When a Zn atom (bonded to 3 O and 1 H; to 4 O without the defect; 1.65 Å from the defect) at an O vacancy holding one H (charge -1; as H on metal; the missing O was bonded to 3 In and 1 Zn; nearest metals Zn at 1.6 Å, In at 2.0 Å, In at 2.3 Å, In at 2.5 Å and Ga at 3.6 Å) in amorphous InGaZnO₄ is calculated with LAK on r2SCAN geometries (remark: such values missed their lab check; a learned potential made the glass; metals trap two of the electrons, and in HSE06 such forms are almost never as stable as charge +1), the quadrupole coupling C_Q of ⁶⁷Zn is 11.5 MHz.